- encounter complex for gas-phase conversion of IrCl3 and SiH(CH3)3 into IrHCl2 and SiCl(CH3)3 by ligand exchange, triplet state: ωB97X-D3(BJ) Ir–Cl separation for the bond that undergoes scission in the reaction 2.22 Å, Ir–Cl Mayer BO (bond cleaved in the reaction) 1.00, Si–H separation for the bond that undergoes scission in the reaction 1.90 Å, Si–H Mayer BO (bond cleaved in the reaction) 0.30, r_Ir–H (bond formed during the reaction) 1.62 Å, Mayer bond order of the Ir–H bond formed in the reaction 0.60
- intermediate in the gas-phase formation of IrH(CO)3 and SiCl(CH3)3 from IrCl(CO)3 and SiH(CH3)3 via ligand exchange, singlet state, reacting bonds present: old Ir–Cl and new Ir–H only: ωB97X-D3(BJ) Ir–Cl separation for the bond that undergoes scission in the reaction 2.39 Å, Ir–Cl Mayer BO (bond cleaved in the reaction) 0.67, Si–H separation for the bond that undergoes scission in the reaction 2.66 Å, Si–H Mayer BO (bond cleaved in the reaction) 0.09, r_Ir–H (bond formed during the reaction) 1.61 Å, Mayer bond order of the Ir–H bond formed in the reaction 0.77